Calculated properties

[transition-state theory on r²SCAN+rVV10] a-Al2O3 with a surface OH coverage of 7.2 per nm², MoO2Cl2 adsorbed on a full inhibitor layer of benzotriazole (bound by benzotriazole + OH* → C6H4N3* + H2O; 3.6 per nm²), less one molecule per cell,, 1.11 nm² periodic slab model (remark: not checked against measurements; one patch of a glass that a learned potential made; the slab has a lower form; with estimated vibrations): activation energy for molecular desorption from the Arrhenius equation at 400 °C = 1.27 eV, log10 of the desorption prefactor of the molecularly adsorbed species in s⁻¹ at 400 °C = 18.3, common logarithm of k_des in s⁻¹ for the molecularly adsorbed species leaving intact at 250 °C = 6.1, common logarithm of k_des in s⁻¹ for the molecularly adsorbed species leaving intact at 400 °C = 8.9, common logarithm of k_des in s⁻¹ for the molecularly adsorbed species leaving intact at 550 °C = 10.6
[a collision-limit estimate on ωB97M(2)//PBE0-D3(BJ)] gas-phase reaction RhCp(CO)(PH3) → RhCp(PH3) + CO (remark: not checked against measurements; a species has a lower, rearranged form): log10 of the upper limit to the high-pressure-limit rate constant (s⁻¹) at 200 °C = -9.5, log10 of the upper limit to the high-pressure-limit rate constant (s⁻¹) at 300 °C = -4.6, log10 of the upper limit to the high-pressure-limit rate constant (s⁻¹) at 400 °C = -1.2
[r²SCAN+rVV10] fluorinated (110) surface of rutile SnO2, with initial terminal and bridging F coverages of 4.7 and 4.7 nm⁻², respectively, after substituting 2 F for each of 2.3 O per nm², in-plane supercell area: 1.29 nm2 (remark: a rebuilt layer, which a real surface needn't reach; sensitive to the slab's thickness): broken back-bond count per simulation cell = 2
[r²SCAN+rVV10] Si(100)-(2×1), with one H on each dimer atom, etch step H2O2(g) → H2O (near the surface, with no covalent bond to it) + O (on the site's own Si and its neighbour Si), with the surface's Si-Si parted (the first reaction of H2O2 near the Si-H end group's bond of (*Si)2(*SiH)SiH), 1.18 nm² cell: O-O distance at the transition state, a bond that the reaction breaks = 1.75 Å, lower bound on ν‡, the imaginary frequency at the saddle point = 417 cm-1
[HSE06] tetragonal (P42/nmc) HfO2 with Sn on 37.5% of the cation sites, stress-free, one quasi-random Hf20Sn12O64 cell (remark: the same calculation in r2SCAN+rVV10 missed its lab check; the tetragonal cell is distorted, and is tetragonal only on average; linear only in small fields): ⟨ε^S⟩, static relative permittivity = 30.6, minimum principal value of the static relative permittivity tensor at fixed strain = 16.0, ε2^S (static, ε1^S ≤ ε2^S ≤ ε3^S, principal values) = 34.5, highest principal static relative permittivity at constant strain = 41.2
[r2SCAN] wurtzite AlN with 16.7% Zn and 16.7% Hf on the cation sublattice, (0001) film, 0% biaxial strain, one Al32Zn8Hf8N48 SQS (remark: the same calculation in r2SCAN+rVV10 missed its lab check): high-frequency dielectric constant perpendicular to the c axis = 5.03, high-frequency dielectric constant parallel to the c axis = 5.26
[ωB97M-V//ωB97X-D3(BJ)] gaseous Cu(vtms), name: (vinyltrimethylsilane)copper: ΔE for cation relaxation from the neutral equilibrium structure to a rearranged structure = -0.50 eV, energy of the optimised anion (weakly bound fragments) relative to the anion at the neutral geometry = -0.68 eV
[PBEsol] perovskite CaSnO3, stress-free, space group Pnma, pseudocubic axes a ≤ b ≤ c, single domain at 0 K and fixed strain: static dielectric constant ε0 in the a direction = 25.3, εb(0) = 15.2, c-axis static κ = 15.2
[ωB97M-V//r²SCAN+rVV10] hydroxylated (101) surface of α-cristobalite SiO2, 4.9 OH nm⁻², all single silanols, reaction O-AlMe2* + H2O → O-AlMe(OH)* + CH4 (co-reactant's ligand exchange; following O-H* + AlMe3 → O-AlMe2* + CH4; the grafted Al is bonded to one O and one OH of the surface), 1.63 nm² simulation cell (remark: not checked against measurements; includes a rearrangement after desorption): desorption energy of the gas-phase product = -0.35 eV
[a mean-field microkinetic model on optB88-vdW//rev-vdW-DF2 (worse than guessing on published processes)] thermal (plasma-free) ALD of Mo on Mo(110), MoOCl3 + CH3CH2OH chemistry, doses: 10 Pa for 2 s then 100 Pa for 10 s, with 5 s purges (remark: this model missed its lab check; saturation is unsure, as dense layers rebuild the surface; no growth of Mo; that may be false, as this functional puts deposition too far uphill): net Mo gain per ALD cycle at a substrate temperature of 200 °C = 0.00 atoms/nm², net Mo gain per ALD cycle at a substrate temperature of 400 °C = 0.079 atoms/nm²
[scalar-relativistic Hartree-Fock] pair of neutral In and Pt atoms in vacuum, classical trajectories on the repulsive branch of the lowest potential curve found, at the stated c.m. energy (remark: not checked against measurements): momentum-transfer cross section at 100 eV = 5.73 Å², momentum-transfer cross section at 300 eV = 3.74 Å², momentum-transfer cross section at 1000 eV = 2.14 Å², momentum-transfer cross section at 3000 eV = 1.21 Å²
[ωB97M-V//ωB97X-D3(BJ)] gaseous InMe(SiH3), name: methyl(silyl)indium: cation energy change on optimisation from the neutral molecule's geometry = -0.96 eV, energy of the optimised anion relative to the vertically formed anion = -0.54 eV
[ωB97X-D3(BJ)] vapor-phase conversion of Ta(CH3)3Cl2 and BH3 into TaH(CH3)2Cl2 and BH2CH3 by exchange of ligands: Ta–C interatomic distance for the bond that reacts in the first reactant = 2.14 Å, MBO of the reacting Ta–C bond in reactant 1 = 1.10, q(Ta) (Hirshfeld, reactant 1) = 0.68 e, separation between the B and H atoms of the second reactant's reacting bond = 1.20 Å, Mayer bond order of the reacting B-H bond in the second reactant = 0.98, Hirshfeld charge on B in the second reactant = 0.18 e
[rev-vdW-DF2//r²SCAN+rVV10] w-CoO(0001) with a bridging OH density of 5.7 × 10¹⁴ cm⁻² (Co native oxide model), reaction [C5H7O2]* + MoCl5 → Cl* + [C5H7O2]MoCl4* at a full inhibitor layer of acetylacetone (enol) (bound by Hacac + OH* → C5H7O2* + H2O; 2.8 per nm²), less one molecule per cell,, 1.40 nm² periodic slab model (remark: not checked against measurements; in the adsorbed product the ligand only bridges to the surface; its electronic state is in doubt; other bonds change too; this method nearly closes the oxide's gap): final-state energy with products adsorbed, relative to reactants at infinite separation = -2.94 eV
[r2SCAN] a-InGaZnO4 at a low density of 5.24 g/cm³, Ga atom (bonded to 4 O at 1.82 to 1.87 Å) (the 2nd highest in coupling of 3 such), undefected host, quenched structure no. 4 (remark: such values missed their lab check; a learned potential made the glass): C_Q(⁷¹Ga) = 13.9 MHz, quadrupolar asymmetry = 0.60
[r²SCAN+rVV10] polar Pca2₁ HfO2 containing Gd on 6.25% of cation sites together with compensating O-site vacancies on 1.56% of O sites, one Hf30Gd2O63 quasi-random supercell as a single-domain (001) film, equibiaxial strain of -1%, Voigt axes set with 1 on the long axis and 3 on the polarization vector counted from the fluorite structure (remark: not checked against measurements): C44 = 94 GPa, C55 = 92 GPa, C66 = 133 GPa